Formula; Symmetry; Method; Depth of Ce³⁺'s 5d level below the conduction band [eV]
TlLaP2S6; #14; r2SCAN+U, at the excited state's structure; 0.60